Simulation summary

Calculations on tungsten on the hafnium site (W_{Hf}) in orthorhombic HfO2 (hafnium oxide) (space group Pca21) (charge -1, spin 3/2, about C1 symmetry, nucleus: O with 3 Hf at 2.03 to 2.12 Å, 2.79 Å from the atom with the most spin) with r2SCAN on HSE06 geometries (remark: the electron may be partly the host's own; in a test radical the isotropic part was over 25% off the all-electron value) yield an isotropic part of the ¹⁷O hyperfine tensor of -11.3 MHz and an anisotropic part b of the ¹⁷O hyperfine interaction (A∥ = a_iso + 2b) of -1.16 MHz.